Simulation summary

Sn2Si (P-3m1) by GFN1-xTB (tight binding) => volume 29.6 Å³/atom
beryllium zinc telluride BeZn2Te3 (Imm2) by r²SCAN+D3(BJ)-ATM => volume 26.1 Å³/atom
intermetallic ZrIr2In (I4/mmm) by BLYP => volume 18.3 Å³/atom
intermetallic Ti2PtCuAl4 (Amm2) by DFT (PBEsol) => volume 15.3 Å³/atom
ordered Ga0.25Al0.75Sb0.25As0.75 (P3m1) by GFN1-xTB (tight binding) => volume 23.2 Å³/atom
ordered Hg0.4Zn0.6S0.4Te0.6 (Imm2), uniaxial [100] strain of +2% by r²SCAN+D3(BJ)-ATM => volume 27.1 Å³/atom
ordered Zn0.2Hg0.8S0.2Se0.8 (Imm2) by DFT-LDA => volume 26.3 Å³/atom
TiCu2BaO3Se (P1) by DFT (PBEsol) => volume 16.6 Å³/atom